Calculated properties

crystal; space group; case; functional; remark; result
Co6Ga5Ge; Cmmm; no spin; OFR2; doubtful: it includes the strain energy of another functional's geometry; energy difference ΔE relative to the calculation started from ferromagnetic (FM) order 34.32 meV per Co atom
Na2AgAuTe2; Amm2; -; PET-OMat-S (machine-learned potential); -; enthalpy of formation -0.5 eV per atom
Mn-Fe-Ni compound MnFe8Ni3; Pmmm, no. 47; on the lattice of MnFe8Pd3; HSE06; -; "average DOS within approximately ±0.4 eV of the Fermi level 0.263 states/eV per atom; DOS spin polarization near E_F -6.09 %; largest on-site spin moment 4.178 μB"
SnSi6C3Ge4; R3m; -; GFN1-xTB (tight binding); -; volume 18 A^3/atom
Ta-Ag compound TaAg; Cmme, no. 67; -; MACE-MPA-0 (machine-learned potential); -; "shear modulus (VRH average) 37.22 GPa; VRH Young's modulus 101.9 GPa; VRH Poisson's ratio 0.368; longitudinal sound velocity v_l (polycrystalline) 3.670 km s⁻¹; speed of sound (shear waves, polycrystal) 1.676 km s⁻¹; elastic-constant Debye temperature T_D 214.2 K"
vanadium lead oxide VPbO2; R-3m, no. 166; -; HSE06; -; "average DOS within approximately ±0.2 eV of the Fermi level 0.105 states/eV per atom; DOS spin polarization near E_F 23.25 %; largest on-site spin moment 1.700 μB"
Sc-Pd-In compound Sc4Pd5In; P4/mmm, no. 123; -; SevenNet-l3i5 (machine-learned potential); -; "shear modulus (VRH average) 18.44 GPa; VRH Young's modulus 52.44 GPa; single-crystal elastic constant C11 128.4 GPa; single-crystal elastic constant C12 105.5 GPa; single-crystal elastic constant C13 102.0 GPa; single-crystal elastic constant C33 129.0 GPa"
Ga7N3As4; R3m, no. 160; at 16 GPa; r²SCAN; -; ΔV/V -12.10 %
BiAu2Pt2Ba2AsP2; P4mm, no. 99; -; GGA-PBEsol; -; enthalpy of formation -0.8 eV per atom
MgMnAu4Zn2; P4/mmm; -; GGA-PBEsol; -; volume 16 A^3/atom
C4H12Br4FeP; F-43m, no. 216; -; DD-RSH-CAM; -; magnetic moment per atom 0.2 Bohr magnetons per atom
niobium silicide Nb8Si; I4/mmm, no. 139; -; mBEEF; -; average DOS within approximately ±0.2 eV of the Fermi level 0.900 states/eV per atom
C4N5O3; P-1; at 4.5 GPa; r2SCAN+D3(BJ); -; "lattice parameter a 3.771 Å; unit cell dimension b 7.412 Å; c-axis lattice parameter 9.051 Å; ρ_calc 2.311 g/cc; mean distance to the closest neighbouring atom 1.319 Å"
Sc-Pd-Li compound ScPd2Li; Fm-3m, no. 225; on the lattice of ScPd2Pb; GGA-PBEsol; -; "average DOS within approximately ±0.2 eV of the Fermi level 0.515 states/eV per atom; mean magnitude of the group velocity on the Fermi surface 5.358 10⁵ m/s"
ZnMgSSe; Pm, no. 6; -0.8% biaxial strain in the (001) plane; PET-MAD-S 1.6+D3(BJ) (machine-learned potential); -; volume 22 A^3/atom
LaLi3Al2; P6/mmm; +1% uniaxial strain along [11-20]; LDA; doubtful: the cells may differ in a second way, such as a distortion that only some of them made, so their differences needn't come from the stated change; average DOS within approximately ±0.2 eV of the Fermi level 0.717 states/eV per atom
Co-Au-Cu-Sn compound CoAuCuSn3; P-3m1, no. 164; -; MACE-MPA-0 (machine-learned potential); -; volume 20 A^3/atom
Ru-Ir-Co compound Ru3Ir4Co; Amm2, no. 38; +3% uniaxial strain along [100], other dimensions held; r²SCAN; -; "average DOS within approximately ±0.2 eV of the Fermi level 1.106 states/eV per atom; E(ε) − E(0) 20.14 meV atom⁻¹; axial stress under uniaxial loading (tensile positive) 15.27 GPa"
NbWCN; P3m1; at 3 GPa; r²SCAN; -; "lattice parameter a 3.044 Å; c-axis lattice parameter 10.68 Å; ρ_calc 11.73 g/cc; mean distance to the closest neighbouring atom 2.167 Å; min. C–1NN distance 2.089 Å; longest C bond length in the first coordination shell 2.300 Å"
Zr-Pt-Cu compound ZrPt6Cu; P4/mmm, no. 123; -; optPBE-vdW; -; average DOS within approximately ±0.2 eV of the Fermi level 0.877 states/eV per atom
uranium cobalt platinum germanide U2CoPtGe; Pmc2_1, no. 26; -; LDA; doubtful: it includes the strain energy of another functional's geometry; enthalpy of formation -0.3 eV per atom
GeBr4; C2/c, no. 15; at 8 GPa; mBEEF; -; average electron effective mass 1.14 m₀
scandium oxide Sc3O; P6_322, no. 182; -; LDA; -; average DOS within approximately ±0.2 eV of the Fermi level 1.472 states/eV per atom
Ni-Ag-In-Bi compound Ni2Ag2In5Bi; P3m1, no. 156; +1.5% biaxial strain in the (0001) plane; HSE06; -; calculated energy band gap 0.0 eV